[ωB97X-D3(BJ)] gaseous AgO⁺, triplet, cation of: silver monoxide: Hirshfeld charge on the Ag atom = 0.82 e, Hirshfeld charge on the O atom = 0.18 e, Hirshfeld spin population on the Ag atom = 0.03, Hirshfeld spin population on the O atom = 1.97
[ωB97X-D3(BJ)] gaseous Ag(NH3), name: amminesilver: Hirshfeld charge on the Ag atom = -0.13 e, Hirshfeld charge on the ammine ligand = 0.13 e, Hirshfeld spin population on the Ag atom = 0.92, Hirshfeld spin population on the ammine ligand = 0.08
[ωB97X-D3(BJ)] gaseous AgCl(PH3), name: chloro(phosphine)silver: Hirshfeld charge on the Ag atom = 0.24 e, Hirshfeld charge on the Cl atom = -0.46 e, Hirshfeld charge on the phosphine ligand = 0.22 e
[ωB97X-D3(BJ)] gaseous AgCl(PH3)⁻, doublet, anion of: chloro(phosphine)silver: Hirshfeld charge on the Ag atom = -0.08 e, Hirshfeld charge on the Cl atom = -0.60 e, Hirshfeld charge on the phosphine ligand = -0.32 e, Hirshfeld spin population on the Ag atom = 0.44, Hirshfeld spin population on the Cl atom = 0.04, Hirshfeld spin population on the phosphine ligand = 0.52